Calculated properties

SOGGA run on Hg2Cd4SeTe5 [P3m1] finished: K0 = 44 GPa
DFT-r2SCAN run on rhombohedral Ag₃Ir₂ [R3̄m, rhombohedral] finished: computed band gap Eg = 0.0 eV
DFT (LDA) run on cubic InKCs₂Cl₆ [Fm3̄m, cubic] finished: computed lowest direct bandgap = 3.748 eV
DFT-PBEsol run on tetragonal PbLiAs [P4/nmm, tetragonal] finished: formation energy per atom = -0.3 eV/atom
DFT-PBEsol run on cubic PdSr₂ [Fm3̄m, cubic] finished: min. optical phonon freq. at Γ (imag. as negative) = 100.0 1/cm
DFT-HSE06 run on tetragonal AlPt₄Cd₃ [I4/mmm, tetragonal] finished: density of states within about 0.2 eV of the Fermi energy = 0.199 states/eV per atom
mBEEF run on zircon-type YAsO4 [I41/amd] finished: formation energy per atom = -2.7 eV/atom
PET-OMAD-S+D3(BJ) (machine-learned potential) run on monoclinic SnPtS₄ [C2/m, monoclinic] finished: max. Γ phonon freq. (computed cell) = 344.3 1/cm
DFT-PBEsol run on monoclinic YAcNa₂Te₂S₂ [P2/m, monoclinic] finished: elastic Debye temperature θD = 220.2 K
DFT-HSE06 run on orthorhombic Ca₃SeC₃ [Cmmm, orthorhombic], +1.5% uniaxial strain along [010], other dimensions held finished: computed band gap Eg = 1.0 eV
PET-OMAD-S (machine-learned potential) run on tetragonal InAlCu₄Sc₆ [I4/mmm, tetragonal] finished: Voigt–Reuss–Hill shear modulus = 39.09 GPa, aggregate Young's modulus Y (VRH) = 101.3 GPa, max. Γ phonon freq. (computed cell) = 269.6 1/cm, ΔH_mix relative to Sc₃Cu₂Al (P4/mmm) and Sc₃Cu₂In (P4/mmm) = 5.804 meV atom⁻¹, Poisson's ratio (Hill) = 0.296, longitudinal wave speed cL in a polycrystal = 5.111 km/s
TPSS run on trigonal Hg₃Mn₅S₈ [P3m1, trigonal] (remark: not the ground state) finished: magnetic moment = 1.6 μB/atom